DFT results

At the transition-state theory on rev-vdW-DF2//r2SCAN+rVV10 (no better than guessing on published processes) level, the initial uptake of MoCl5 after the inhibitor pyrrole (100 Pa; a layer with a one-molecule gap in each cell wherever it stays) on bare TiN(100) vs. a-SiO2, σ(OH) = 4.1 nm⁻² (under 10 Pa of precursor) (remark: this method missed its lab check on sticking probabilities; first steps on ideal surfaces, not a film's selectivity; one patch of a glass that a learned potential made; the slab has a lower form; this approach missed its lab check on selectivity; uptake on SiO2 is rough; uptake on TiN(100) may be too high) shows a log10 of the uptake rate ratio, TiN(100) versus SiO2, 250 °C of 2.0 and a log10 of the uptake rate ratio, TiN(100) versus SiO2, 400 °C of 2.4.